Simulation summary

When PtCuPS2 (space group Cmc21, orthorhombic) is calculated with DFT (r2SCAN), the electron density-of-states effective mass is 1.2 m_0, the electron effective density of states (Nc) at 300 K is 3.5e+19 cm⁻³, the energy distance from the lowest conduction band to the next is 0.13 eV, the effective mass of holes is 0.50 m_0, the hole density-of-states effective mass is 0.54 m_0 and the effective density of states in the valence band at 300 K is 1e+19 cm⁻³.
We ran r²SCAN+U+rVV10 on Co2TlNaCl8 (space group P-1, triclinic) and found that its electron density-of-states effective mass is 14 m_0, its electron effective density of states (Nc) at 300 K is 1.3e+21 cm⁻³, its energy distance to the next-lowest conduction band with the same spin orientation is 0.00 eV, its effective mass of holes is 4.8 m_0, its hole density-of-states effective mass is 6.1 m_0 and its effective density of states in the valence band at 300 K is 3.8e+20 cm⁻³.
We ran r²SCAN+rVV10 on C10H9BrCuNS (space group P-1) and found that its electron density-of-states effective mass is 6.7 m_0, its electron effective density of states (Nc) at 300 K is 4.3e+20 cm⁻³, its energy distance from the lowest conduction band to the next is 0.12 eV, its hole density-of-states effective mass is 17 m_0, its effective density of states in the valence band at 300 K is 1.7e+21 cm⁻³ and its valence-band separation Ev1 − Ev2 is 0.59 eV.
When AgAlS2O8 (space group C2/m, monoclinic) is calculated with DFT (r2SCAN), the electron density-of-states effective mass is 0.62 m_0, the electron effective density of states (Nc) at 300 K is 1.2e+19 cm⁻³, the energy distance from the lowest conduction band to the next is 2.88 eV, the effective mass of holes is 5.7 m_0, the hole density-of-states effective mass is 9.4 m_0 and the effective density of states in the valence band at 300 K is 7.3e+20 cm⁻³.
When La2GeO2S3 (space group Pnma, orthorhombic) is calculated with DFT (r2SCAN), the electron density-of-states effective mass is 3.1 m_0, the electron effective density of states (Nc) at 300 K is 1.4e+20 cm⁻³, the energy distance from the lowest conduction band to the next is 0.00 eV, the effective mass of holes is 1.2 m_0, the hole density-of-states effective mass is 1.7 m_0 and the effective density of states in the valence band at 300 K is 5.3e+19 cm⁻³.
We ran r²SCAN+rVV10 on Tl2SnB2O6 (space group R-3m, rhombohedral) and found that its electron density-of-states effective mass is 0.65 m_0, its electron effective density of states (Nc) at 300 K is 1.3e+19 cm⁻³, its energy distance from the lowest conduction band to the next is 0.86 eV, its effective mass of holes is 2.0 m_0, its hole density-of-states effective mass is 3.7 m_0 and its effective density of states in the valence band at 300 K is 1.8e+20 cm⁻³.
We ran DFT (r2SCAN) on lithium hexafluorotantalate (space group Fm-3m, cubic) and found that its electron density-of-states effective mass is 25 m_0, its electron effective density of states (Nc) at 300 K is 3.1e+21 cm⁻³, its energy distance from the lowest conduction band to the next is 0.00 eV, its effective mass of holes is 4.3 m_0, its hole density-of-states effective mass is 19 m_0 and its effective density of states in the valence band at 300 K is 2e+21 cm⁻³.
When YAuGeTe3 (space group P21/m) is calculated with r²SCAN+rVV10, the electron density-of-states effective mass is 0.50 m_0, the electron effective density of states (Nc) at 300 K is 9e+18 cm⁻³, the energy distance from the lowest conduction band to the next is 0.26 eV, the effective mass of holes is 0.42 m_0, the hole density-of-states effective mass is 1.6 m_0 and the effective density of states in the valence band at 300 K is 5.2e+19 cm⁻³.
When barium hydride iodide (space group P4/nmm, tetragonal) is calculated with r²SCAN+rVV10, the electron density-of-states effective mass is 0.50 m_0, the electron effective density of states (Nc) at 300 K is 8.9e+18 cm⁻³, the energy distance from the lowest conduction band to the next is 1.11 eV, the effective mass of holes is 0.81 m_0, the hole density-of-states effective mass is 0.80 m_0 and the effective density of states in the valence band at 300 K is 1.8e+19 cm⁻³.
When Mo5Li12O17 (space group P-1, triclinic) is calculated with r²SCAN+U, the electron density-of-states effective mass is 3.5 m_0, the electron effective density of states (Nc) at 300 K is 1.7e+20 cm⁻³, the energy distance to the next-lowest conduction band with the same spin orientation is 0.06 eV, the energy separation to the opposite-spin conduction band minimum is 0.03 eV, the effective mass of holes is 7.0 m_0 and the hole density-of-states effective mass is 5.9 m_0.
When NiAg6F8 (space group R-3, rhombohedral) is calculated with r²SCAN+U, the electron density-of-states effective mass is 0.40 m_0, the electron effective density of states (Nc) at 300 K is 6.3e+18 cm⁻³, the energy distance to the next-lowest conduction band with the same spin orientation is 3.52 eV, the energy separation to the opposite-spin conduction band minimum is 0.02 eV, the effective mass of holes is 6.0 m_0 and the hole density-of-states effective mass is 9.4 m_0.
When cerium oxyselenide (space group P-3m1, trigonal) is calculated with DFT (r2SCAN), the electron density-of-states effective mass is 8.8 m_0, the electron effective density of states (Nc) at 300 K is 6.6e+20 cm⁻³, the energy distance to the next-lowest conduction band with the same spin orientation is 0.01 eV, the effective mass of holes is 36 m_0, the hole density-of-states effective mass is 29 m_0 and the effective density of states in the valence band at 300 K is 3.9e+21 cm⁻³.
When GeOF2 (space group P21) is calculated with r²SCAN+rVV10, the electron density-of-states effective mass is 0.57 m_0, the electron effective density of states (Nc) at 300 K is 1.1e+19 cm⁻³, the energy distance from the lowest conduction band to the next is 1.95 eV, the effective mass of holes is 10 m_0, the hole density-of-states effective mass is 15 m_0 and the effective density of states in the valence band at 300 K is 1.5e+21 cm⁻³.
We ran r²SCAN+rVV10 on NbLi2KSe4 (space group I-42m, tetragonal) and found that its electron density-of-states effective mass is 1.6 m_0, its electron effective density of states (Nc) at 300 K is 5e+19 cm⁻³, its energy distance from the lowest conduction band to the next is 0.05 eV, its effective mass of holes is 1.4 m_0, its hole density-of-states effective mass is 1.4 m_0 and its effective density of states in the valence band at 300 K is 4.1e+19 cm⁻³.
We ran r²SCAN+U on vanadium(III) phosphate (space group P63mc, hexagonal) and found that its electron density-of-states effective mass is 4.6 m_0, its electron effective density of states (Nc) at 300 K is 2.5e+20 cm⁻³, its energy distance to the next-lowest conduction band with the same spin orientation is 0.00 eV, its effective mass of holes is 3.6 m_0, its hole density-of-states effective mass is 3.7 m_0 and its effective density of states in the valence band at 300 K is 1.8e+20 cm⁻³.
We ran r²SCAN+rVV10 on Sn2ScNaCl8 (space group P2/m, monoclinic) and found that its electron density-of-states effective mass is 2.6 m_0, its electron effective density of states (Nc) at 300 K is 1.1e+20 cm⁻³, its energy distance from the lowest conduction band to the next is 0.14 eV, its effective mass of holes is 1.3 m_0, its hole density-of-states effective mass is 1.8 m_0 and its effective density of states in the valence band at 300 K is 5.9e+19 cm⁻³.
We ran r²SCAN+rVV10 on ordered Rb0.2K0.8Cl (space group C2/m, monoclinic) and found that its electron density-of-states effective mass is 0.44 m_0, its electron effective density of states (Nc) at 300 K is 7.4e+18 cm⁻³, its energy distance from the lowest conduction band to the next is 1.57 eV, its effective mass of holes is 3.8 m_0, its hole density-of-states effective mass is 7.2 m_0 and its effective density of states in the valence band at 300 K is 4.8e+20 cm⁻³.
We ran r²SCAN+rVV10 on BiFrO2 (space group C2/c, monoclinic) and found that its electron density-of-states effective mass is 2.6 m_0, its electron effective density of states (Nc) at 300 K is 1e+20 cm⁻³, its energy distance from the lowest conduction band to the next is 0.67 eV, its effective mass of holes is 3.2 m_0, its hole density-of-states effective mass is 5.2 m_0 and its effective density of states in the valence band at 300 K is 3e+20 cm⁻³.
We ran r²SCAN+rVV10 on C7H9N3O (space group P21/c, monoclinic) and found that its electron density-of-states effective mass is 2.7 m_0, its electron effective density of states (Nc) at 300 K is 1.1e+20 cm⁻³, its energy distance from the lowest conduction band to the next is 0.04 eV, its effective mass of holes is 4.8 m_0, its hole density-of-states effective mass is 7.6 m_0 and its effective density of states in the valence band at 300 K is 5.2e+20 cm⁻³.
We ran r²SCAN+rVV10 on C10H12O3N2 (space group P1, triclinic) and found that its electron density-of-states effective mass is 3.2 m_0, its electron effective density of states (Nc) at 300 K is 1.4e+20 cm⁻³, its energy distance from the lowest conduction band to the next is 0.32 eV, its effective mass of holes is 9.4 m_0, its hole density-of-states effective mass is 12 m_0 and its effective density of states in the valence band at 300 K is 1e+21 cm⁻³.
When Pb4SeS3 (space group Cmmm) is calculated with r²SCAN+rVV10, the electron density-of-states effective mass is 0.27 m_0, the electron effective density of states (Nc) at 300 K is 3.5e+18 cm⁻³, the energy distance from the lowest conduction band to the next is 0.06 eV, the effective mass of holes is 0.16 m_0, the hole density-of-states effective mass is 0.24 m_0 and the effective density of states in the valence band at 300 K is 2.9e+18 cm⁻³.
We ran DFT (r2SCAN) on Be4SrLi2O6 (space group P4/ncc, tetragonal) and found that its electron density-of-states effective mass is 2.7 m_0, its electron effective density of states (Nc) at 300 K is 1.1e+20 cm⁻³, its energy distance from the lowest conduction band to the next is 0.00 eV, its effective mass of holes is 3.7 m_0, its hole density-of-states effective mass is 11 m_0 and its effective density of states in the valence band at 300 K is 9e+20 cm⁻³.
When CoLaBaO4 (space group P212121, orthorhombic) is calculated with r²SCAN+U, the electron density-of-states effective mass is 11 m_0, the electron effective density of states (Nc) at 300 K is 9e+20 cm⁻³, the energy distance to the next-lowest conduction band with the same spin orientation is 0.00 eV, the effective mass of holes is 12 m_0, the hole density-of-states effective mass is 15 m_0 and the effective density of states in the valence band at 300 K is 1.4e+21 cm⁻³.
When WBaF7 (space group P21/m, monoclinic) is calculated with r²SCAN+U, the electron density-of-states effective mass is 4.0 m_0, the electron effective density of states (Nc) at 300 K is 2e+20 cm⁻³, the energy distance to the next-lowest conduction band with the same spin orientation is 0.00 eV, the energy separation to the opposite-spin conduction band minimum is 0.63 eV, the hole density-of-states effective mass is 18 m_0 and the effective density of states in the valence band at 300 K is 1.9e+21 cm⁻³.